tetragonal CaRh4P3 in P4/mmm, Pt atom occupying a Rh lattice site (PtRh), 1 in 16 by MACE-MPA-0 (machine-learned potential) => substitution energy E_sub 0.69 eV
monoclinic AgH3NBr in P2_1/m, P atom occupying a N lattice site (PN), 1 in 12 by HSE06 => substitution energy E_sub 1.32 eV
tetragonal Rb2MgMnF6 in P4/mmm, Ca atom occupying a Mg lattice site (CaMg), 1 in 4 by HSE06 (remark: not the ground state; doubtful: it includes the strain energy of another functional's geometry) => substitution energy E_sub -0.96 eV
periclase (MgO), Ga atom occupying a Mg lattice site (GaMg), 1 in 16 by MACE-MPA-0+D3(BJ) (machine-learned potential) => substitution energy E_sub 4.34 eV
hexagonal Zr4C2TeSe in P-6m2, Sn atom occupying a Zr lattice site (SnZr) (site 1 of 2), 1 in 16 by PBEsol => substitution energy E_sub 5.13 eV
trigonal ZrNb3CN3 in P3m1, P atom occupying a N lattice site (PN) (site 1 of 3), 1 in 12 by MACE-MPA-0 (machine-learned potential) => substitution energy E_sub 2.05 eV
tetragonal Cs2NaLiTe2 in P-4m2, Br atom occupying a Te lattice site (BrTe), 1 in 8 by r2SCAN => substitution energy E_sub 0.70 eV
hexagonal WC in P-6m2, Au substituting for W, 1 in 18 by PBEsol => substitution energy E_sub 5.63 eV
orthorhombic Sc5In2AlN8 in C222, C atom occupying a N lattice site (CN) (next to 1 Al, 1 In and 4 Sc), 1 in 16 by LDA (remark: doubtful: it includes the strain energy of another functional's geometry) => substitution energy E_sub 4.44 eV
hexagonal Nb3Te4 in P6_3/m, Pb atom occupying a Nb lattice site (PbNb), 1 in 12 by MS-B86bl (remark: doubtful: it includes the strain energy of another functional's geometry) => substitution energy E_sub 2.51 eV
In4Ga4P3As5 in Pm, Si substituting for As (site 3 of 5), 1 in 10 by MACE-MPA-0 (machine-learned potential) => substitution energy E_sub 1.30 eV
Au5Sn in R32, In substituting for Sn, 1 in 4 by HSE06 (remark: doubtful) => substitution energy E_sub -0.35 eV
Ca3Cu2Zn2P4 in P-3m1, Sb substituting for P (3-fold site), 1 in 12 by SevenNet-0 (machine-learned potential) => substitution energy E_sub 1.06 eV
A15 Mo3Sn in Pm-3n, Sc substituting for Mo, 1 in 24 by LDA (remark: doubtful: it includes the strain energy of another functional's geometry) => substitution energy E_sub -0.99 eV
Pb3Cd2S5 in C2/m, In substituting for Pb (site 1 of 2), 1 in 9 by HSE06 (remark: doubtful: it includes the strain energy of another functional's geometry) => substitution energy E_sub 0.64 eV
zinc-blende MgSe in F-43m, Cd substituting for Mg, 1 in 27 by AM05 (remark: doubtful: it includes the strain energy of another functional's geometry) => substitution energy E_sub 1.28 eV
cubic Laves phase TaCr2, Zr atom occupying a Cr lattice site (ZrCr), 1 in 16 by MACE-MPA-0 (machine-learned potential) => substitution energy E_sub 2.16 eV
trigonal Hf2Ta2CN3 in P-3m1, Nb atom occupying a Ta lattice site (NbTa), 1 in 8 by optPBE-vdW => substitution energy E_sub -0.10 eV
GeSi2C2Sn in P63mc, As substituting for Sn, 1 in 8 by PET-OMat-S (machine-learned potential) => substitution energy E_sub 1.05 eV
tetragonal TaPd in P4/nmm, Lu atom occupying a Pd lattice site (LuPd), 1 in 16 by r2SCAN => substitution energy E_sub 2.04 eV
PtS in P42/m, Sn substituting for S, 1 in 16 by SevenNet-0 (machine-learned potential) => substitution energy E_sub 0.20 eV
tetragonal TiNb3C2N2 in I4/mmm, Mo atom occupying a Nb lattice site (MoNb) (next to 2 C and 4 N), 1 in 12 by HSE06 => substitution energy E_sub 1.86 eV
rutile SnO2 in P4_2/mnm, Zr atom occupying a Sn lattice site (ZrSn), 1 in 16 by PET-OMat-S (machine-learned potential) => substitution energy E_sub -5.07 eV
trigonal Ba3ScHf2O9 in P-3m1, Zr atom occupying a Hf lattice site (ZrHf), 1 in 4 by PBEsol => substitution energy E_sub 0.24 eV